Computed values

compound	space group	case	theory	remark	E_f [eV]
Y3Cu2Ga9	C2/m, monoclinic	neutral copper vacancy (V_Cu), 28-atom cell, from the pure elements	MACE-MPA-0 (machine-learned potential)	-	0.56
In3Ga5Te4Se4	Pm, monoclinic	neutral selenium-on-tellurium antisite (Se_Te) (site 4 of 4), 32-atom cell, from the pure elements	PET-MAD-S 1.6+D3(BJ) (machine-learned potential)	-	-0.42
Mo2P3	P-6m2, hexagonal	neutral phosphorus interstitial (P_i), 35-atom cell, P-rich	SevenNet-0 (machine-learned potential)	-	0.63
PdAu3Al	C2/m	neutral Pd vacancy, 30-atom cell, from the pure elements	MACE-MPA-0 (machine-learned potential)	-	1.24
Ag15In4Bi	P4/mmm, tetragonal	neutral silver vacancy (V_Ag) (site 2 of 6), 40-atom cell, from the pure elements	PBEsol	-	0.67
Sr2Zn3InAl4	P-4m2	neutral Al vacancy (site 1 of 3), 30-atom cell, from the pure elements	MACE-MPA-0 (machine-learned potential)	-	1.21
RbNa2Cu3P2	R-3m, rhombohedral	neutral phosphorus vacancy (V_P), 32-atom cell, from the pure elements	HSE06	doubtful: it includes the strain energy of another functional's geometry	3.35
NiCu2Al2	R3m, rhombohedral	neutral aluminum vacancy (V_Al) (next to 6 Al and 6 Cu), 35-atom cell, from the pure elements	PBEsol	-	0.81
Cu2ZnSnSeTe3	Cm, monoclinic	neutral copper vacancy (V_Cu), 32-atom cell, from the pure elements	PBEsol	-	0.34
Nb3CN2	Immm, orthorhombic	neutral niobium vacancy (V_Nb) (site 1 of 2), 30-atom cell, from the pure elements	r²SCAN	-	1.33
In4NP2As	Pmm2, orthorhombic	neutral indium vacancy (V_In) (next to 2 As and 2 P), 32-atom cell, from the pure elements	PET-OMat-S (machine-learned potential)	-	3.01
ZrCrB	P4/nmm, tetragonal	neutral zirconium vacancy (V_Zr), 24-atom cell, from the pure elements	PET-OMat-S (machine-learned potential)	-	3.96
Ta2WMoSe8	P1, triclinic	neutral molybdenum-on-selenium antisite (Mo_Se) (site 7 of 8), 24-atom cell, from the pure elements	HSE06	doubtful: it includes the strain energy of another functional's geometry	4.03
Ag2SnSiTe4	Fmm2, orthorhombic	neutral tin interstitial (Sn_i), 32-atom cell, from the pure elements	HSE06	doubtful: it includes the strain energy of another functional's geometry	1.27
TaCo2Ni	P4/mmm, tetragonal	neutral cobalt vacancy (V_Co), 32-atom cell, from the pure elements	PET-OMat-S (machine-learned potential)	-	1.75
CoNiInSb	Pmma, orthorhombic	neutral boron interstitial (B_i), 32-atom cell, from the pure elements	PBEsol	-	0.81
Al3B2P3As2	R3m, rhombohedral	neutral aluminum vacancy (V_Al) (next to 4 P), 70-atom cell, from the pure elements	MACE-MPA-0 (machine-learned potential)	-	2.38
Zr10AlSnSb4	C2, monoclinic	neutral zirconium-on-antimony antisite (Zr_Sb), 32-atom cell, from the pure elements	r2SCAN+SOC	doubtful: it includes the strain energy of another functional's geometry	2.98
Ga5Al3Se4S4	P3m1, trigonal	neutral gallium-on-sulfur antisite (Ga_S) (site 2 of 4), 48-atom cell, from the pure elements	r2SCAN+D3(BJ)	-	3.56
NbMoSn2S8	Pmm2	neutral Nb-on-Sn antisite (site 2 of 2), 24-atom cell, from the pure elements	r2SCAN+rVV10	-	-2.89
Cr6AlP	Pm-3	neutral P vacancy, 32-atom cell, from the pure elements	BEEF-vdW	-	4.31
Ga5Al3N6As2	P3m1, trigonal	neutral arsenic vacancy (V_As) (next to 4 Ga), 48-atom cell, from the pure elements	r2SCAN+SOC	-	-2.16
YAlSi	P31m	neutral Si-on-Al antisite, 54-atom cell, from the pure elements	PET-OMAD-S (machine-learned potential)	-	0.33
ordered HfS1.5Se0.5	P2_1/m, monoclinic	neutral sulfur vacancy (V_S) (site 2 of 3), 24-atom cell, from the pure elements	PBEsol	doubtful: it includes the strain energy of another functional's geometry	4.05
PtPd3Se8	C2/m, monoclinic	neutral palladium vacancy (V_Pd) (site 2 of 2), 36-atom cell, from the pure elements	rVV10	doubtful: the cell, or its vacuum, may be too small for this result	1.82
In7PAs4Sb2	P1, triclinic	neutral arsenic-on-antimony antisite (As_Sb) (site 1 of 2), 28-atom cell, from the pure elements	r²SCAN	-	-0.34
ZrV3Mo2N6	P3m1	neutral C interstitial, 48-atom cell, from the pure elements	PET-MAD-S 1.6 (machine-learned potential)	-	4.83
GaAl5PAs5	R3, rhombohedral	neutral aluminum-on-arsenic antisite (Al_As) (site 2 of 3), 24-atom cell, from the pure elements	LAK	doubtful: it includes the strain energy of another functional's geometry	3.94
ordered W0.625Mo0.375	Pmm2, orthorhombic	neutral molybdenum vacancy (V_Mo) (next to 2 Mo and 6 W), 32-atom cell, W-rich	PBEsol	-	3.49
MoSeTe	P-3m1, trigonal	neutral tellurium vacancy (V_Te) (site 2 of 2), 36-atom cell, from the pure elements	HSE06	doubtful: it includes the strain energy of another functional's geometry	2.41
Sn3Ge3Si	Imm2, orthorhombic	neutral tin vacancy (V_Sn) (site 2 of 6), 28-atom cell, from the pure elements	PBEsol	doubtful: a label or description may not fit the structure that was computed	1.74
BaZnIn	C2/m, monoclinic	neutral indium interstitial (In_i), 24-atom cell, from the pure elements	PBEsol	-	0.35